First-principles data

monoclinic Ti2Sn6Ge2O5 (space group P21, No. 4) by r²SCAN → net magnetic moment 0.0 μB/atom
orthorhombic MgFeRhO4 (space group Imma, No. 74) by r2SCAN+U → net magnetic moment 0.0 μB/atom; vs observed: MgFeRhO4 (spinel, Fd-3m): saturation moment per atom 0.109 μB (polycrystal)
orthorhombic bismuth arsenide (BiAs) (space group Pnma, No. 62) by r2SCAN+rVV10 → net magnetic moment 0.0 μB/atom
rhombohedral Sc2MgTiB4N2 (space group R-3m, No. 166) by r²SCAN → net magnetic moment 0.0 μB/atom